amorphous InGaZnO4 of low density (5.24 g/cm³), Ga atom (bonded to 4 O; 3.12 Å from the defect) at an O vacancy (charge +2; the missing O was bonded to 2 In and 1 Zn; nearest metals In at 2.0 Å, In at 2.1 Å, Zn at 2.3 Å, Ga at 3.1 Å and Zn at 3.2 Å) by HSE06 on r2SCAN geometries (remark: such values missed their lab check; a learned potential made the glass; includes a lasting rearrangement of the glass) → ⁷¹Ga quadrupole coupling C_Q (eQV_zz/h) 28.3 MHz
aniline adsorbed on bare α-quartz SiO2(0001), closed by siloxane bridges, coverage 0.70 per nm², intact by r2SCAN+rVV10 (remark: not checked against measurements) → adsorption energy E_ads (negative = exothermic) -0.52 eV
adsorbate-free Ru (0001) facet, O atom (in C4H10AlO; bonded to C and Al, and to Ru of the surface) of reacted AlMe2(OiPr) (split into C4H10AlO (on Ru) and CH3 (on Ru)), adsorbate coverage of 0.99 per nm² by RPBE ΔSCF on r2SCAN+rVV10 geometries (remark: its lab check passed, but had no case like this; other products may be lower) → binding energy of the O 1s photoemission line (zero at the Fermi level, calibrated using one measured line) 531.12 eV
Si(100)-(2×1), with one F on each dimer atom, etch step (*Ge)SiF3 + *Ge-F → *Ge + *Ge + SiF4(g) (SiF4 leaving, with a neighbour's F; once the site has reacted with 2 F2; Ge in place of three of the site's Si neighbours), 1.18 nm² cell by r2SCAN+rVV10 (remark: not checked against measurements) → energy of reaction to the adsorbed products, desorption energy not included -0.51 eV
dissociation of adsorbed CH3CCCCH2 into adsorbed CH3CCCCH and H on Mo(110) by harmonic transition-state theory on RPBE//rev-vdW-DF2 → log₁₀ of the forward rate constant kf (s⁻¹) at 200 °C 8.2, log₁₀ of the forward rate constant kf (s⁻¹) at 300 °C 9.0, log₁₀ of the forward rate constant kf (s⁻¹) at 400 °C 9.6, log10(k_rev/s⁻¹) at 300 °C, per site at unit coverages 3.5